Calculated properties

| Compound | Space group | Theory | Lattice constant a [Å] | Lattice constant c [Å] | Density [g/cm³] | Mean distance to the nearest neighbour [Å] | Shortest distance from Co to its first shell of neighbours [Å] | Longest distance from Co to its first shell of neighbours [Å] |
|---|---|---|---|---|---|---|---|---|
| Ru2CoIrSi8 | R3m, no. 160 | PBEsol | 3.800 | 41.16 | 6.562 | 2.374 | 2.246 | 2.338 |